At the r2SCAN+rVV10 level, wurtzite ZnO with Ca on 8.33% of the cation sites (stress-free, one quasi-random Zn44Ca4O48 cell) (remark: not checked against measurements) shows an a-axis lattice parameter of 3.271 Å and a lattice parameter c of 5.207 Å. At the GGA-PBEsol level, polar orthorhombic Hf0.5Zr0.5O2 (space group 29) with cation-site Ba at 3.12% and compensating O vacancies on 1.56% of the O sublattice (unstressed, disorder represented by a single Zr16Hf15BaO63 quasirandom cell) (remark: not checked against measurements) shows an a-axis lattice parameter of 5.262 Å, a lattice constant b of 5.037 Å and a lattice parameter c of 5.084 Å. According to r²SCAN, wurtzite GaN with Gd on 8.33% of the cation sites ((0001) film at -3% biaxial strain, one quasi-random Ga44Gd4N48 cell) (remark: not checked against measurements) has an a-axis lattice parameter of 3.145 Å and a lattice parameter c of 5.333 Å. According to r²SCAN, InLaNi2 [Pmma] (c > a > b) has an a-axis length of 5.267 Å, a lattice parameter b of 4.107 Å and a c of 7.158 Å.